Simulation summary

fcc Al Σ3(111)[1-10] symmetric tilt GB (coherent twin) with Ni solute, solute in place of Al, solute density per area 1.21 nm⁻²
functional: r2SCAN
remark: the solute's site lies off the boundary plane
shortest Ni-Al contact: 2.75 Å
extra boundary-normal displacement of the grains compared with the clean boundary (positive = expansion): -0.02 Å